First-principles data

[r2SCAN meta-GGA] InZnMn₄C₂ [#187]: mean Bader charge (Mn) = 0.83 e, mean Bader charge (Zn) = -0.28 e, mean Bader charge (In) = -0.24 e, mean Bader charge (C) = -1.41 e
[r2SCAN meta-GGA] HfTi3Sb2As2 [P3m1]: absorption of a small sphere in water (400 to 700 nm) = 13 μm²/μm³, absorption of a small sphere in water (700 to 1350 nm) = 5.7 μm²/μm³
[r²SCAN+rVV10] C₇H₈AgN₅O₃ [#2]: electrons per atom (filled shells, Ag 4d) = 9.8, band centre from the valence band top (filled shells, Ag 4d) = -2.12 eV, electrons per atom (filled shells, C 2p) = 2.6, band centre from the valence band top (filled shells, C 2p) = -5.94 eV, electrons per atom (filled shells, O 2p) = 4.5, band centre from the valence band top (filled shells, O 2p) = -3.64 eV
[r²SCAN+rVV10] TaUPbS₆ [#163]: electron mass (in the ab plane) = 6.3 m_e, electron mass (along c) = 10 m_e
[r²SCAN+rVV10] Pb₆As₂PI₃ [#12]: resistivity times mean free path along worst axis = 695 ×10⁻¹⁶ Ω m²
[r²SCAN+SOC] Ba2Zn2AsPO [Cm]: r2SCAN gap with the coupling = 1.12 eV
[r²SCAN+rVV10] KNaZrCl6 [P-31c]: calculated least direct gap = 4.25 eV
[r2SCAN meta-GGA] Al₂AgMg₂ [#12]: mean Bader basin volume (Mg) = 7.1 Å³, mean Bader basin volume (Ag) = 32.3 Å³, mean Bader basin volume (Al) = 23.0 Å³
[r2SCAN meta-GGA] CoHfAs₂ [#129]: reflectance (450 nm) = 54 %, reflectance (550 nm) = 55 %, reflectance (633 nm) = 59 %, reflectance (650 nm) = 60 %
[r2SCAN meta-GGA] IrHg₃K₂O₆ [#12]: formation energy = -0.82 eV/atom
[r2SCAN meta-GGA] GaSc₄GeN [#63]: electrons per atom (filled shells, Sc 3d) = 1.7, band centre from the Fermi level (filled shells, Sc 3d) = -2.43 eV, electrons per atom (filled shells, Ga 4s) = 1.3, band centre from the Fermi level (filled shells, Ga 4s) = -6.45 eV, electrons per atom (filled shells, Ga 4p) = 2.8, band centre from the Fermi level (filled shells, Ga 4p) = -1.64 eV
[r2SCAN meta-GGA] BeAg₂GeSe₄ [#82]: mean electron effective mass = 0.16 m_e
[r²SCAN+U] eveite Mn₂AsO₅H: mean Bader charge (Mn) = 1.58 e, mean Bader charge (H) = 0.58 e, mean Bader charge (As) = 2.82 e, mean Bader charge (O) = -1.31 e
[HSE06 hybrid DFT] Cs₂B₁₂Br₁₂ [#148]: calculated least direct gap = 3.89 eV, calculated band gap with spin-orbit coupling = 3.86 eV
[r2SCAN meta-GGA] AuPtY₂ [#11]: electrons per atom (filled shells, Y 4d) = 2.0, band centre from the Fermi level (filled shells, Y 4d) = -2.55 eV, electrons per atom (filled shells, Pt 5d) = 9.0, band centre from the Fermi level (filled shells, Pt 5d) = -3.33 eV, electrons per atom (filled shells, Au 5d) = 9.6, band centre from the Fermi level (filled shells, Au 5d) = -5.32 eV
[r2SCAN meta-GGA] Sr2YAu4Ga3 [P-4m2]: elastic constant (C11) = 106 GPa, elastic constant (C12) = 39.9 GPa, elastic constant (C13) = 62.3 GPa, elastic constant (C33) = 101 GPa, elastic constant (C44) = 18.5 GPa, elastic constant (C66) = 25.8 GPa